Computed values

r2SCAN+rVV10 on r2SCAN geometries gives the recoil ejection of O from the surface of rearranged form of amorphous HfO2 with F (kick along the outward normal to the O atom, which has 2 O-Hf bonds to the surface and lies 2.49 Å below the highest atom, 1.19 nm² cell at 0 K) (remark: not checked against measurements; a learned potential made the glass) an energy cost of removing a neutral oxygen atom with all atomic positions fixed of 10.20 eV. HSE06 on r2SCAN geometries gives the recoil ejection of H from the surface of Si(100)-(2×1) with one OH–H pair on every dimer, OH all on the same side of the row (H recoil perpendicular to and away from the surface, site 0.64 Å below the outermost atom, 1 H–Si surface bond, cell area 1.18 nm², 0 K) (remark: the same calculation in r2SCAN missed its lab check on differences between elements' cohesive energies) an energy cost of removing a neutral hydrogen atom with all atomic positions fixed of 3.48 eV. RPBE on r2SCAN geometries predicts that the recoil ejection of Mo from the surface of surface obtained by adding 1.2 S atoms per nm² to bare Mo(110) (0 K, 0.84 nm² cell, Mo kicked outward along the normal, 10 Mo-Mo and 1 Mo-S bonds to the surface, 1.66 Å below the topmost atom) (remark: the same calculation in r2SCAN missed its lab check on differences between elements' cohesive energies) has an energy cost of removing a neutral molybdenum atom with all atomic positions fixed of 7.05 eV.